compound  space group  theory  Tr(κ_L)/3 at 300 K [W m-1 K-1]  κ_L (⊥ c, 300 K) [W m-1 K-1]  c-axis lattice thermal conductivity at 300 K [W m-1 K-1]  mean phonon thermal conductivity κ_ph at 300 K, excluding phonon-isotope scattering [W m-1 K-1]
InAlN2  P3m1, No. 156  PET-OMAD-S (machine-learned potential)  78.36  87.02  61.02  79.26